First-principles data

Formula; Symmetry; Case; Method; Remark; Effective mass of electrons [m_e]
lead titanium tin oxide (Pb2TiSnO6); I4mm; -; GGA-PBE; -; 0.73
HfS2Se2Zr; Cm; 2D form, 1 layer; r²SCAN; doubtful; 0.41
Cu3S3SeV; R3m; -; GGA-PBE; -; 1.74
Pt2S2Se4Ti; -; 2D form; r²SCAN; -; 0.89
tin lead oxide (SnPb3O4); I4mm; -; r2SCAN+rVV10; -; 0.31
Cd2HgS2Se; P3m1; -; RPBE; -; 0.06
calcium titanium tin oxide (Ca2TiSnO6); P4/mmm; -; GGA-PBE; doubtful; 1.85
Cd5S2Se2Te; I-4m2; -; PBE+D3; -; 0.07
SSeW; P-3m1; 2D form, 3 layers; r2SCAN+D3(BJ); -; 0.57
Sr5CdO6; Pmmm; -; PBE+D3; -; 0.41
delta-gallium(II) selenide; P6_3mc; 2D form, 1 layer; LDA; -; 0.14
MgS2SeZn2; P3m1; -; PBEsol+D3(BJ); -; 0.16